{"compound": "Ca4AsSbO", "space_group": "I4mm", "system": "-0.8% biaxial strain in the (100) plane", "method": "HSE06", "lowest zone-center optical phonon frequency (negative if imaginary) [cm^-1]": 91.09}
{"compound": "K2SrO2", "space_group": "P-3m1", "method": "PBEsol", "lowest zone-center optical phonon frequency (negative if imaginary) [cm^-1]": 93.81}
{"compound": "TiTaCoAl5", "space_group": "P4/mmm", "method": "PBEsol", "remark": "not the ground state", "lowest zone-center optical phonon frequency (negative if imaginary) [cm^-1]": 111.7}
{"compound": "CsRbH4As2", "space_group": "Pm", "method": "r²SCAN", "lowest zone-center optical phonon frequency (negative if imaginary) [cm^-1]": 14.53, "direction-averaged optical dielectric constant": 3.081, "static refractive index n(0) averaged over directions": 1.755}
{"compound": "tetragonal perovskite potassium niobate", "system": "uniaxially strained by -4.5% along [001], zero transverse strain", "method": "r²SCAN", "remark": "doubtful: two programs disagree under PBEsol", "lowest zone-center optical phonon frequency (negative if imaginary) [cm^-1]": -195.1}
{"compound": "Al2BN2P", "space_group": "Imm2", "method": "PBEsol", "lowest zone-center optical phonon frequency (negative if imaginary) [cm^-1]": 243.5}
{"compound": "Ga5PAsSb3", "space_group": "R3m", "system": "(10-10)-plane biaxial strain: +0.8%", "method": "PET-OMAD-S (machine-learned potential)", "lowest zone-center optical phonon frequency (negative if imaginary) [cm^-1]": 33.66}
{"compound": "K2LiIrCl6", "space_group": "I4/m", "method": "HSE12s", "lowest zone-center optical phonon frequency (negative if imaginary) [cm^-1]": -80.38}
{"compound": "HfAu2", "space_group": "I4/mmm", "method": "PBEsol", "lowest zone-center optical phonon frequency (negative if imaginary) [cm^-1]": 99.93}
{"compound": "CoAuCu", "space_group": "P3m1", "system": "(11-20)-plane biaxial strain: +1%", "method": "MACE-MPA-0 (machine-learned potential)", "lowest zone-center optical phonon frequency (negative if imaginary) [cm^-1]": 64.20}
{"compound": "HfNbC2", "space_group": "R3m", "method": "PBEsol", "lowest zone-center optical phonon frequency (negative if imaginary) [cm^-1]": 143.8}
{"compound": "Sc2CuGa3", "space_group": "P3m1", "method": "PBEsol", "lowest zone-center optical phonon frequency (negative if imaginary) [cm^-1]": 120.1, "basal-plane ρe-ph at 300 K [micro-ohm cm]": 15.45, "ρc (phonon-limited, 300 K) [micro-ohm cm]": 48.05, "e-ph coupling constant": 0.113, "electronic mean free path at T = 300 K [nm]": 17.59}